{"compound": "Cs3U2O7", "space_group": "Cmcm", "method": "DFT-HSE06", "theoretical smallest valence-to-conduction band separation at the same k-point [eV]": 2.98}
{"compound": "C14H15N5O6", "space_group": "Pc", "method": "r2SCAN+rVV10", "theoretical energy band gap [eV]": 1.9}
{"compound": "Ca3Ag3Au2", "space_group": "P-62m", "method": "DFT-r2SCAN", "theoretical energy band gap [eV]": 0.0}
{"compound": "Rb3Lu(AsO4)2", "space_group": "P-3m1", "method": "DFT-r2SCAN", "splitting of the top two valence bands [eV]": 0.00}
{"compound": "LaPd6In", "space_group": "P4/mmm", "method": "DFT-r2SCAN", "N(EF) [per eV per atom]": 0.36}
{"compound": "CrB3", "space_group": "R-3m", "method": "DFT-r2SCAN", "formation enthalpy [eV atom⁻¹]": -0.2}
{"compound": "Ba7Ir6O19", "space_group": "C2/m", "method": "DFT-r2SCAN", "per-atom electron population of the occupied Ba(5p) states": 5.9, "centroid of the occupied Ba 5p PDOS (E_VBM = 0) [eV]": -12.23, "per-atom electron population of the occupied Ir(5d) states": 6.7, "centroid of the occupied Ir 5d PDOS (E_VBM = 0) [eV]": -4.05, "per-atom electron population of the occupied O(2p) states": 5.0, "centroid of the occupied O 2p PDOS (E_VBM = 0) [eV]": -4.05}
{"compound": "GeSiON2", "space_group": "Cm", "method": "DFT-r2SCAN", "CBM effective mass [mₑ]": 0.46}
{"compound": "Cs3RbAg2Sb2", "space_group": "Pm", "method": "r2SCAN+rVV10 shifted to the HSE06 gap", "refractive index n (λ → ∞)": 2.59, "electronic part of the relative permittivity (εel)": 6.72, "refractive index at 589 nm": 3.27, "zero-frequency electronic birefringence Δn(0)": 0.366, "589 nm birefringence": 0.844, "lowest photon energy with direct absorption coefficient α_dir ≥ 1 μm⁻¹ [eV]": 1.92}
{"compound": "ZrTa2C2", "space_group": "Immm", "method": "DFT-r2SCAN", "average interband ε₂ between 800 and 2500 nm": 22}
{"compound": "ZrTi5Fe6", "space_group": "Cmmm", "method": "DFT-r2SCAN", "CIE L*": 81, "a*": 1, "yellowness (b*)": -1, "C*ab": 1}
{"compound": "Tl2AgICl4", "space_group": "P2/m", "method": "r2SCAN+rVV10", "splitting of the top two valence bands [eV]": 0.00}
{"compound": "Ce(AsO4)Cl", "space_group": "C2/m", "method": "DFT-r2SCAN", "minimum As–O interatomic distance [Å]": 1.66, "minimum Ce–O interatomic distance [Å]": 2.20, "minimum Ce–Cl interatomic distance [Å]": 2.79}
{"compound": "Li2HgSiTe4", "space_group": "I-42m", "method": "DFT-HSE06", "theoretical smallest valence-to-conduction band separation at the same k-point [eV]": 1.62, "theoretical fundamental gap including spin–orbit effects [eV]": 1.33, "theoretical min. direct gap (incl. SOC) [eV]": 1.33}
{"compound": "Y6CTe5", "space_group": "C2/m", "method": "r2SCAN+rVV10", "minimum Y–C interatomic distance [Å]": 2.53, "minimum Y–Te interatomic distance [Å]": 3.04}
{"compound": "CaGa2SnO6", "space_group": "R-3", "method": "DFT-r2SCAN", "CBM effective mass [mₑ]": 0.37}
{"compound": "VNi2Pt5", "space_group": "Pbam", "method": "DFT-r2SCAN", "electric field gradient (EFG) Vzz at vanadium nuclei [×10²¹ V/m²]": 1.94, "η of the EFG at V": 0.25, "absolute value of eQV_zz/h at the vanadium nucleus [MHz]": 2.44, "V NQR frequency ν_NQR (highest line) [MHz]": 0.520, "electric field gradient (EFG) Vzz at nickel nuclei [×10²¹ V/m²]": -2.38, "η of the EFG at Ni": 0.18}
{"compound": "ZrTiAl2", "space_group": "P4/mmm", "method": "DFT-r2SCAN", "Zr 4d partial density of states at the Fermi level per eV per Zr atom": 0.69, "Ti 3d partial density of states at the Fermi level per eV per Ti atom": 0.76, "Al 3p partial density of states at the Fermi level per eV per Al atom": 0.16}
{"compound": "Ba2Ag2ThSe5", "space_group": "C2/m", "method": "r2SCAN+rVV10", "density of states effective mass for electrons [mₑ]": 0.62, "electron effective density of states (Nc) at 300 K [cm^-3]": 1.2e+19, "energy offset of the second conduction band from the first [eV]": 0.92, "effective mass of a hole (m*h) [mₑ]": 0.76, "mh* (DOS) [mₑ]": 0.89, "Nv at 300 K [cm^-3]": 2.1e+19}
{"compound": "BaBiRuO6", "space_group": "P312", "method": "r2SCAN shifted to the HSE06 gap", "refractive index perpendicular to the c axis at 589 nm": 3.03, "index of refraction for c-polarized light (589 nm)": 2.23}
{"compound": "MgRhPt2B", "space_group": "P4/mmm", "method": "DFT-r2SCAN", "product of resistivity and electron mean free path along the least favourable axis [×10⁻¹⁶ Ω m²]": 158}
{"compound": "PtGeBi", "space_group": "P213", "method": "DFT-r2SCAN", "N(EF) [per eV per atom]": 0.43}
{"compound": "RbSrTaS4", "space_group": "P21/m", "method": "r2SCAN+rVV10", "splitting of the top two valence bands [eV]": 0.02}
{"compound": "Cs2RbAs2Cl9", "space_group": "P-3m1", "method": "r2SCAN+rVV10", "minimum As–Cl interatomic distance [Å]": 2.35, "minimum Cs–Cl interatomic distance [Å]": 3.59, "minimum Rb–Cl interatomic distance [Å]": 3.62}